DFT results

When SrPd4O8 in R-3m, No. 166 is calculated with hybrid DFT (HSE06), the theoretical band-gap energy is 0.00 eV.
We ran DFT (r2SCAN) on CoGa2 in Fddd, No. 70 and found that its formation energy per atom is -0.17 eV atom⁻¹.
We ran hybrid DFT (HSE06) on Ag2ZnSiSe2Te2 in C2 (-2% uniaxial strain along [100]) and found that its theoretical smallest valence-to-conduction band gap at the same k-point is 1.224 eV.
When CsRb3P2Br10 in Pmm2, No. 25 (at 0.5 GPa) is calculated with DFT (r2SCAN), the volume is 35.3 Å³ per atom.
We ran rMS-RPBEl on YWO4 in I4_1/a, No. 88 and found that its theoretical band-gap energy is 0.00 eV.
We ran DFT-PBEsol on Ti2CuAl3 in P63/mmc (+3.6% shear strain between [11-20] and [0001]) and found that its theoretical band-gap energy is 0.00 eV.
When Li3MgAl4 in P-4m2, No. 115 is calculated with PET-OMAD-S (machine-learned potential) (remark: without LO-TO splitting), the highest Γ-point phonon frequency is 361 cm-1.
We ran hybrid DFT (HSE06) on CuGaSnSe4 in I-4, No. 82 (-1% biaxial strain in the (001) plane) and found that its strain perpendicular to the (001) plane is 0.950 %.
When thortveitite-type Sc2Ge2O7 is calculated with r2SCAN50, the theoretical band-gap energy is 9.82 eV.
When AgBC4N4 in P-43m, No. 215 (-1.6% uniaxial strain along [001]) is calculated with MACE-MPA-0 (machine-learned potential), the volume is 18.5 Å³ per atom.
We ran DFT (LDA) on YPt2Ni in P4/mmm, No. 123 and found that its magnetization M is 0.04 Bohr magnetons per atom.
When Nb3MoAl2C2 in P3m1 is calculated with DFT-PBEsol, the formation energy per atom is -0.50 eV atom⁻¹.
We ran MS-PBEl on Y2CoNi3Si4 in P-4m2, No. 115 (+1.5% biaxial strain in the (100) plane) and found that its average DOS within approximately ±0.2 eV of the Fermi level is 0.421 states/eV per atom, its DOS spin polarization near EF is 14.16 % and its largest atomic spin magnetic moment is 0.769 μ_B.
We ran PET-MAD-S 1.6 (machine-learned potential) on La4PTe3 in Cmmm, No. 65 and found that its min. optical phonon freq. at Γ (imag. as negative) is 56.88 cm-1.
We ran r2SCAN+D4 on GaIn3AlN5 in R3m, No. 160 (-2.25% uniaxial strain along [11-20], other dimensions held) and found that its strain energy is 5.911 meV per atom and its uniaxial stress σ (positive in tension) is -6.308 GPa.
When Cd7SSe4Te2 in R-3m, No. 166 is calculated with TASK, the average DOS within approximately ±0.4 eV of the Fermi level is 0.112 states/eV per atom.
When V4Cd5O12 in C2/c, No. 15 is calculated with DFT (LDA) (remark: doubtful: it includes the strain energy of another functional's geometry), the formation energy per atom is -1.94 eV atom⁻¹.
When CeLi2In in P4/mmm, No. 123 (P4/mmm order with 33% unlike pairs) is calculated with MS-PBEl, the theoretical band-gap energy is 0.00 eV.
When L12 Pt3Ge is calculated with DFT-PBEsol, the elastic tensor component C44 is 65.25 GPa, the Hill-averaged Poisson ratio is 0.392, the aggregate compressional wave velocity VP is 4.160 km/s, the transverse sound velocity vt of the polycrystalline aggregate is 1.756 km/s and the elastic-constant Debye temperature TD is 239.7 K.
We ran MGGAC on ordered Sn0.5Ge0.5O in Pc, No. 7 and found that its theoretical band-gap energy is 2.20 eV.
When ordered Cu3Si0.5Ge0.5 in Pmm2, No. 25 (-3% uniaxial strain along [100]) is calculated with WC, the average DOS within approximately ±0.2 eV of the Fermi level is 0.274 states/eV per atom.
When NbIrCo in P6_3/mmc, No. 194 is calculated with AM05, the formation energy per atom is -0.39 eV atom⁻¹.
When Al5P4Sb in R3m (+1.5% uniaxial strain along [0001]) is calculated with DFT (r2SCAN) (remark: doubtful: the gap is so narrow that the bands may be crossed or inverted), the theoretical band-gap energy is 0.14 eV.
We ran DFT-PBEsol on TiTaCo4Pt2 in Pmm2, No. 25 and found that its magnetization M is 0.31 Bohr magnetons per atom.
We ran DFT-PBEsol on Au7Cu in I4/mmm, No. 139 and found that its density ρ is 18.28 g cm⁻³, its average nearest-neighbor distance is 2.812 Å, its a is 4.030 Å, its c lattice constant is 16.13 Å and its avg. NN distance at the Au site (12 neighbors) is 2.856 Å.
When NiCo2HfO6 in R3 is calculated with hybrid DFT (HSE06), the largest atomic spin magnetic moment is 1.717 μ_B.
When AgNi2IO6 in R3 (-2% biaxial strain in the (0001) plane) is calculated with hybrid DFT (HSE06) (remark: not the ground state), the magnetization M is 0.40 Bohr magnetons per atom.
When NbW7 in P4/mmm is calculated with PBEsol+DMFT, the long-time d-shell moment in the paramagnet (maximum over sites) is 0.041 μ_B, the maximum instantaneous local moment of a d shell is 1.692 μ_B and the mass enhancement m*/m is 1.009.
We ran HSEsol on BaAl2Sn2O8 in P-3, No. 147 and found that its theoretical smallest valence-to-conduction band gap at the same k-point is 4.507 eV.
We ran DFT (r2SCAN) on Ca2Ir2Al in Immm (+1.5% uniaxial strain along [001], other dimensions held) and found that its theoretical band-gap energy is 0.00 eV.
When MgSnZn2O4 in Pmm2, No. 25 is calculated with MACE-MPA-0 (machine-learned potential) (remark: without LO-TO splitting), the highest Γ-point phonon frequency is 523 cm-1.
We ran rSCAN on Co5Cu4 in I4/mmm, No. 139 and found that its magnetization M is 1.03 Bohr magnetons per atom.